First-principles data

(101) face of alpha-cristobalite SiO2 carrying 4.9 hydroxyls per square nanometre as single silanols, C atom (in C4H10Al; bonded to 2 H, C and Al; C-C 1.54 Å, C-Al 1.96 Å) of the adsorbed product of the step O-H* + AlEt3 → O-AlEt2* + C2H6, adsorbed at a surface density of 0.61 × 10¹⁴ per cm² / PBEsol ΔSCF on r2SCAN+rVV10 geometries (remark: not checked against measurements; the product may have lower forms) / core-level C 1s binding-energy shift (relative to C bonded to 2 H, C and Al in gaseous AlEt3) -0.76 eV